First-principles data

Task: estimate the PET-MAD-S 1.6 (machine-learned potential) result for LiYRhAs [F-43m].
Answer: lowest optical phonon at the zone centre (negative if imaginary) 106.3 cm⁻¹

Task: estimate the r2SCAN meta-GGA result for In3Ga2As5 [Imm2] (remark: doubtful: the gap is so narrow that the bands may be inverted).
Answer: hole mass (harmonic mean over directions) 0.053 m_e